Calculated properties

Task: estimate the r²SCAN result for Al substituting for Mn in Na2MnSnO4 (P2/m) (1 in 4).
Answer: ΔE_sub -1.45 eV

Q: What does OFR2 give for a neutral Ir vacancy defect (Vac_Ir) in In7Ir3 (Im-3m, #229) (Ir-rich case, periodic cell with 40 atoms) (remark: doubtful: it includes the strain energy of another functional's geometry)?
A: The E_form is 0.69 eV.

Task: estimate the mBEEF result for TiS (P63/mmc) (remark: doubtful: it includes the strain energy of another functional's geometry).
Answer: E_form -1.43 eV per atom
Experimentally, it has a formation enthalpy of -65 kcal/mol (298 K).

Q: What does GGA-PBEsol give for the (10-10) surface plane of GaMn3 (P63/mmc, #194) (d_slab = 13.2 Å) (remark: not the ground state; doubtful)?
A: The mean nearest-neighbour distance is 2.463 Å, the distance between the top and bottom atomic planes of the slab is 11.94 Å and the shortest interatomic distance d_min is 2.419 Å.

Task: estimate the HSE result for O7Sc2V2 (C2/m, #12).
Answer: computed widest band gap in the vicinity of the Fermi level 2.573 eV, computed energy gap between occupied and unoccupied states 1.289 eV and largest on-site spin moment 0.872 μB

Q: What does optB88-vdW give for AlIn3N2P2 (P3m1, #156)?
A: The electronic density of states near the Fermi level (within about 0.4 eV) is 0.071 states/eV per atom.

Q: What does vdW-DF-cx give for a substitutional W impurity at the Cr site (W_Cr) (site 1 of 2) in chrome carbide (Cmcm, #63) (substituted fraction x = 1/18) (remark: doubtful: it includes the strain energy of another functional's geometry)?
A: The ΔE_sub is 0.88 eV.

Task: estimate the HSE result for a substitutional Mg impurity at the Pb site (Mg_Pb) in LaPbPd (P31m, #157) (substituted fraction x = 1/9).
Answer: electronic density of states near the Fermi level (within about 0.4 eV) 0.380 states/eV per atom

Q: What does r²SCAN give for a substitutional As impurity at the Sn site (As_Sn) in Ag2Sn (C2/m, #12) (substituted fraction x = 1/12)?
A: The a is 9.807 Å, the unit-cell edge length b is 4.239 Å, the unit cell dimension c is 5.948 Å, the average of the 12 shortest interatomic distances from the doping site is 3.041 Å and the per-atom volume change ΔV/V0 is -0.632 %.

Q: What does r²SCAN give for a substitutional Hf impurity at the Mg site (Hf_Mg) in wurtzite magnesium telluride (P63mc, #186) (substituted fraction x = 1/18)?
A: The ΔE_sub is 2.96 eV.

Task: estimate the HSE result for the (100) surface plane of HgSnTe4Tl2 (I-42m, #121) (d_slab = 12.6 Å).
Answer: ionisation energy 5.59 eV

Q: What does HSE give for Sn substituting for Al (site 2 of 2) in D022 VAl3 (I4/mmm) (1 in 27)?
A: The ΔE_sub is 1.26 eV.

Task: estimate the HSE result for Ta substituting for Hf in a sheet of HfTiS2Se2 (1 in 6) (remark: doubtful: a missing or small moment may come from starting with too little spin, or none).
Answer: E_vac − EF 5.13 eV

Q: What does LDA give for a film with its surfaces parallel to the (100) planes of GeRu2Ta (slab thickness of about 8 Å, indexed in the ordered cell, Ru atoms nearest the surface replaced with Fe)?
A: The electronic density of states near the Fermi level (within about 0.2 eV) is 0.842 states/eV per atom, the spin polarization near the Fermi level is -42.00 % and the largest on-site spin moment is 1.449 μB.

Task: estimate the MACE-MPA-0 (machine-learned potential) result for a neutral O vacancy (site 2 of 8) in CaLa3Ti4O12 (Pm) (40-atom cell, from the pure elements).
Answer: E_form 6.29 eV

Task: estimate the GGA-PBEsol result for CaPdPtGe2 (P4/nmm).
Answer: volume 18.5 A^3/atom

Q: What does BEEF-vdW give for Sr2PtNi3Sb4 (P-4m2)?
A: The electronic density of states near the Fermi level (within about 0.4 eV) is 0.562 states/eV per atom.

Task: estimate the mTASK result for Au2SbTe (R-3m, #166).
Answer: electronic density of states near the Fermi level (within about 0.2 eV) 0.477 states/eV per atom and average Fermi velocity 10.08 10⁵ m/s

Task: estimate the r²SCAN result for a neutral Ga vacancy in NbRhCoGa (I-4m2) (32-atom cell).
Answer: mean outward displacement of first-shell atoms from the defect site -0.051 Å and largest displacement of a host atom 0.189 Å

Task: estimate the HSE result for the (11-20) surface plane of Cs2H6Si (P-3m1, #164) (d_slab = 11.5 Å).
Answer: distance between the top and bottom atomic planes of the slab 10.63 Å and shortest interatomic distance d_min 1.555 Å

Q: What does optB86b-vdW give for Sb4SiTe7 (P-3m1, #164)?
A: The computed widest band gap in the vicinity of the Fermi level is 0.272 eV and the computed energy gap between occupied and unoccupied states is 0.272 eV.

Q: What does r²SCAN give for a neutral Ti vacancy defect (Vac_Ti) (site 2 of 4) in Al6CuTi7 (P2/m, #10) (28 atoms per supercell)?
A: The mean outward displacement of first-shell atoms from the defect site is -0.018 Å and the largest displacement of a host atom is 0.088 Å.

Task: estimate the GGA-PBEsol result for CaGa4Pt6Sr (P6/mmm, #191).
Answer: E_form -0.87 eV per atom

Q: What does HSE give for OSi10Sr10 (C2/m, #12)?
A: The electronic density of states near the Fermi level (within about 0.4 eV) is 0.238 states/eV per atom.

Q: What does optB88-vdW give for GeNSc3 (P4/mbm, #127)?
A: The electronic density of states near the Fermi level (within about 0.2 eV) is 0.852 states/eV per atom.

Q: What does LDA give for a substitutional Cs impurity at the Ba site (Cs_Ba) in BaLaMgO6Ru (I-4, #82) (substituted fraction x = 1/4) (remark: not the ground state)?
A: The net μ_spin per cell is 10.91 μB and the largest on-site spin moment is 1.624 μB.

Q: What does PET-OMAD-S (machine-learned potential) give for neutral interstitial Si (Si_i) in La2RhSi3 (P6/mmm, #191) (24-site supercell, all Δμ = 0 relative to the elemental phases)?
A: The E_form is 1.17 eV.

Q: What does GGA-PBEsol give for a neutral O interstitial in Y5Ag2In (I4/mcm) (32-atom cell)?
A: The electronic density of states near the Fermi level (within about 0.4 eV) is 1.147 states/eV per atom.

Task: estimate the MS0 result for a neutral Al vacancy defect (Vac_Al) (site 3 of 4) in Al2AsIn2N3 (Pm, #6) (32 atoms per supercell) (remark: doubtful).
Answer: electronic density of states near the Fermi level (within about 0.4 eV) 0.178 states/eV per atom

Task: estimate the SCAN+rVV10 result for neutral interstitial O (O_i) in BaCl2O8 (Fddd, #70) (44 atoms per supercell).
Answer: computed widest band gap in the vicinity of the Fermi level 4.845 eV and computed energy gap between occupied and unoccupied states 4.845 eV

Task: estimate the r²SCAN+D4 result for alpha-BaCu2S2.
Answer: computed minimum direct band gap 1.343 eV
Experiment gives it a band gap of 2.3 eV (α).

Q: What does GGA-PBEsol give for TaNiGa (P-6m2)?
A: The E_form is -0.33 eV per atom.